B<sub>2</sub>VW (#38), at 10 GPa
functional: HSE
calculated energy gap: 0.00 eV

AgCu<sub>2</sub>Pt<sub>4</sub>Ti<sub>3</sub> (#47)
functional: EAM (force field)
elastic Debye temperature θ<sub>D</sub>: 257.5 K

ZrSiO<sub>4</sub> (zirconium orthosilicate) (#186)
functional: HSE
theoretical density: 2.191 g cm⁻³
avg. NN distance r<sub>NN</sub>: 1.673 angstrom
a: 5.819 angstrom
lattice parameter c: 9.477 angstrom
average distance from the Zr site to its 4 nearest neighbors: 1.940 angstrom
measured: ZrSiO4 (phase not stated): density = 4.68 g/cm³

trigonal CsKTiF₆ (P312, #149)
functional: r²SCAN
remark: doubtful: two programs disagree under PBEsol
lattice parameter c: 5.773 angstrom